{"formula": "α-cristobalite SiO2(101) with 4.9 single Si-OH groups per nm²", "case": "reaction O-H* + HfCp(NMe2)3 → O-Hf(NMe2)3* + CpH (first ligand exchange), 1.63 nm² surface cell", "xc": "r2SCAN+rVV10", "transition-state interatomic distance of the H–C bond made in the reaction [Å]": 1.38, "transition-state interatomic distance of the Hf–O bond made in the reaction [Å]": 2.22, "TS bond length of the O–H bond that is cleaved [Å]": 1.28, "TS bond length r(Hf–C), shortest of 5 bonds broken in the reaction [Å]": 2.63, "length of the longest of 5 scissile Hf–C bonds in the TS geometry [Å]": 3.58, "lower bound on the TS imaginary frequency [cm^-1]": 975}